ZrHfO4 (space group #7), Sc–H complex (Sc_Hf–H_i), atomically ordered alloy, global-minimum geometry for each charge state q
functional: hybrid DFT (HSE06)
remark: not checked against measurements
formation energy relative to the unstrained crystal at -1.5% hydrostatic volume strain, charge -2, Fermi energy at the valence band edge: 86 meV
formation energy relative to the unstrained crystal at +1.5% hydrostatic volume strain, charge -2, Fermi energy at the valence band edge: -77 meV
change in defect formation energy at -2% biaxial strain in the (001) plane for charge state -2, with the Fermi level at the VBM: -13 meV
change in defect formation energy at +2% biaxial strain in the (001) plane for charge state -2, with the Fermi level at the VBM: -44 meV
formation energy relative to the unstrained crystal at -1% strain under [100] uniaxial stress, charge -2, Fermi energy at the valence band edge: -65 meV
formation energy relative to the unstrained crystal at +1% strain under [100] uniaxial stress, charge -2, Fermi energy at the valence band edge: 56 meV